Simulation summary

Crystal	Space group	System	Functional	Remark	Result	measured
Nb₆RhW(100)	No. 139	d_slab = 4.6 Å	rev-vdW-DF2	doubtful: it includes the strain energy of another functional's geometry	surface energy σ 2.61 J/m²	-
F₆Rb₂Rh(112̄0)	No. 164	d_slab = 11.8 Å	r2SCAN meta-GGA	-	EA 6.12 eV	-
GeLa₄P₂Se	No. 10	point defect Laᵢ[0], 32-atom simulation cell	DFT (PBEsol)	-	average DOS within approximately ±0.4 eV of the Fermi level 0.353 states/eV per atom	-
tetragonal S₂Si	No. 122	-	MACE-MPA-0 (machine-learned potential)	-	bulk modulus K 26 GPa	-
BrNaO₂(010)	No. 14	d_slab = 5.7 Å	WC	-	EA 2.06 eV	-
CoMnNi₂(100)	No. 139	d_slab = 6.9 Å	HSE06 hybrid DFT	-	total magnetic moment per atom 1.85 Bohr magnetons per atom	-
Al₃Ir₂La₂	No. 12	-	vdW-DF3-opt1	-	V/N 20.6 Å3/atom	-
YScRhPt	P4mm	(110) surface, 11.7 Å film	HSE12s	-	calculated energy band gap 0.00 eV	-
As₃CrMoP	No. 8	-	DFT (PBEsol)	-	V/N 15.0 Å3/atom	-
half-Heusler LiMgN(110)	-	d_slab = 8.8 Å	WC	-	EA 2.58 eV	-
Ir2PdGa3	P4/mmm	(110) surface, 6.2 Å film	r2SCAN+D3(BJ)+SOC	-	calculated energy band gap 0.00 eV	-
Cu₃Sn(100)	No. 139	d_slab = 9.6 Å	r2SCAN meta-GGA	-	work function Φ 4.55 eV	-
LiNaO₂Zn	No. 12	-	HISS	-	CBM effective mass 0.44 m_e	-
Ag₅Au(110)	No. 123	d_slab = 4.1 Å	DFT (PBEsol)	doubtful	work function Φ 4.69 eV	-
BiBr	P-1	Ge substituting for Bi (site 3 of 4), 1 in 16	rVV10	doubtful	ΔE_sub 1.00 eV	-
A15 Cr₃Rh	-	point defect Ni_Cr, 1-in-24 replacement	DFT (PBEsol)	-	ΔE_sub -0.04 eV	-
CdO(0001)	No. 194	d_slab = 7.1 Å	DFT (PBEsol)	-	calculated smallest valence-to-conduction band gap at the same k-point 0.453 eV	bulk CdO (Fm-3m): smallest direct gap = 2.35 eV (295 K)
Ca₅P₂Sb	No. 140	point defect Caᵢ[0], 32-site supercell, all Δμ = 0 relative to the elemental phases	HSE06 hybrid DFT	doubtful: it includes the strain energy of another functional's geometry	E_form 2.48 eV	-
M-carbon (C)	C2/m	neutral Li interstitial, 32-atom cell, from the pure elements	PBEsol+D3	doubtful: it includes the strain energy of another functional's geometry	E_form 4.82 eV	-
CrTiZrN3	I4mm	(110) surface, 4.3 Å film	HSE12	-	total magnetic moment per atom 0.54 Bohr magnetons per atom	-
BaPd2Sb2	-	(100) film, about 7 Å thick, with Pt for the outermost Pd	HSE06 hybrid DFT	-	average DOS within approximately ±0.2 eV of the Fermi level 0.416 states/eV per atom	-
Au₆MgNi	No. 123	-	DFT (PBEsol)	-	average DOS within approximately ±0.4 eV of the Fermi level 0.486 states/eV per atom	-
NiZnGa	P42/mmc	-	DFT (PBEsol)	-	average DOS within approximately ±0.4 eV of the Fermi level 0.371 states/eV per atom	-
I₆MgPb₂	No. 12	2D slab, 2-layer slab	rVV10	-	EA 3.76 eV	-